D022 NbAl₃; DFT-r2SCAN; formation energy: -0.49 eV/atom